{"formula": "TiV2Ru", "sg": "F-43m", "xc": "DFT-HSE06", "density of states within about 0.4 eV of the Fermi level [states/eV per atom]": 0.938}
{"formula": "L12 TiPd3", "sg": "Pm-3m", "xc": "HSE12", "remark": "doubtful: the average over energy may be far from the value at the Fermi level itself, and can even change the other way", "density of states within about 0.4 eV of the Fermi level [states/eV per atom]": 0.241}
{"formula": "YRu2CP", "sg": "C2/c", "case": "Sr incorporated on the Y sublattice, 1 in 6", "xc": "r2SCAN+SOC", "density of states within about 0.4 eV of the Fermi level [states/eV per atom]": 0.374}
{"formula": "TaCuGa2", "sg": "P4/mmm", "case": "Hg incorporated on the Ga sublattice, 1 in 16", "xc": "r2SCAN+SOC", "density of states within about 0.4 eV of the Fermi level [states/eV per atom]": 0.220}
{"formula": "Ti5Ge3", "sg": "P63/mcm", "case": "Cu substituting for Ge, 1 in 12", "xc": "DFT (LDA)", "density of states within about 0.4 eV of the Fermi level [states/eV per atom]": 0.828}
{"formula": "AgCu3Al12", "sg": "Fmmm", "xc": "HISS", "density of states within about 0.4 eV of the Fermi level [states/eV per atom]": 0.236}
{"formula": "Ge2Si3C3", "sg": "Pm", "xc": "HISS", "density of states within about 0.4 eV of the Fermi level [states/eV per atom]": 0.154}
{"formula": "Ti4Co7Ge6", "sg": "Im-3m", "case": "Si incorporated on the Ge sublattice, 1 in 12", "xc": "DFT-r2SCAN", "density of states within about 0.4 eV of the Fermi level [states/eV per atom]": 0.728}
{"formula": "Sc2IrNiPt2", "sg": "C2/m", "xc": "DFT-PBEsol", "density of states within about 0.4 eV of the Fermi level [states/eV per atom]": 0.840, "shear modulus (Hill average) [GPa]": 88.85, "Young's modulus (Hill average) [GPa]": 232.2, "highest zone-centre vibration of the computed cell [cm⁻¹]": 326.2, "Poisson's ratio (Hill average)": 0.307, "longitudinal speed of sound in a polycrystal [km/s]": 4.996}
{"formula": "TiCu2Ge", "sg": "P4/mmm", "xc": "DFT-r2SCAN", "density of states within about 0.4 eV of the Fermi level [states/eV per atom]": 0.542}
{"formula": "Au2Cu4Sn5Bi", "sg": "P3m1", "case": "neutral Cu vacancy (next to 3 Bi, 2 Cu and 3 Sn), 36-atom cell", "xc": "HISS", "density of states within about 0.4 eV of the Fermi level [states/eV per atom]": 0.292}
{"formula": "Zr2FePt9", "sg": "P4/mmm", "case": "W incorporated on the Zr sublattice, 1 in 4", "xc": "TM", "remark": "not the ground state", "density of states within about 0.4 eV of the Fermi level [states/eV per atom]": 0.624, "spin polarisation near the Fermi level [%]": -40.60, "net spin moment of the cell [μB]": 9.201, "largest spin moment on one atom [μB]": 3.402}
{"formula": "Ba3Ti2O6", "sg": "I4/mmm", "xc": "rev-vdW-DF2", "density of states within about 0.4 eV of the Fermi level [states/eV per atom]": 0.417}
{"formula": "TiHfTaSe6", "sg": "P3m1", "case": "neutral Se vacancy (site 3 of 6), 36-atom cell", "xc": "HSE06+D3(BJ)", "density of states within about 0.4 eV of the Fermi level [states/eV per atom]": 0.283}
{"formula": "Hf6RuGa2", "sg": "P-62m", "case": "neutral Ga vacancy, 27-atom cell", "xc": "mBEEF", "density of states within about 0.4 eV of the Fermi level [states/eV per atom]": 0.998}
{"formula": "Pd5CdP", "sg": "P4/mmm", "case": "S substituting for P, 1 in 4", "xc": "DFT-PBEsol", "density of states within about 0.4 eV of the Fermi level [states/eV per atom]": 0.385}